r²SCAN with HSE06 band edges run on SnS2 (Fd-3m), Sn on S's site (remark: further charges may be stable) finished: transition level above valence band (+4/+2) = 1.27 eV, transition level below conduction band (+4/+2) = 0.80 eV, transition level above valence band (+2/0) = 1.72 eV, transition level below conduction band (+2/0) = 0.35 eV, transition level above valence band (0/-2) = 2.06 eV, transition level below conduction band (0/-2) = 0.01 eV